KNaHfCl6 in P-31c
functional: r2SCAN+rVV10
field gradient Vzz (Cl): 6.59 ×10²¹ V/m²
field gradient's asymmetry (Cl): 0.21
quadrupole coupling size (Cl): 13.0 MHz
highest NQR line (Cl): 6.55 MHz